First-principles data

1. BaAl2TiO6 in C2/c: DFT (r2SCAN) bulk modulus 117 GPa
2. Nb6RuIr5 in C2/m: DFT (r2SCAN) electrons per atom (filled shells, Nb 4d) 4.2, band centre from the Fermi level (filled shells, Nb 4d) -2.70 eV, electrons per atom (filled shells, Ru 4d) 7.3, band centre from the Fermi level (filled shells, Ru 4d) -2.43 eV, electrons per atom (filled shells, Ir 5d) 7.9, band centre from the Fermi level (filled shells, Ir 5d) -3.25 eV
3. Nb5Si4 in P41212: DFT (r2SCAN) electrons per atom (filled shells, Nb 4d) 4.4, band centre from the Fermi level (filled shells, Nb 4d) -3.00 eV, electrons per atom (filled shells, Si 3p) 2.8, band centre from the Fermi level (filled shells, Si 3p) -4.15 eV
4. MnIr8 in I4/mmm: DFT (r2SCAN) formation energy -0.10 eV/atom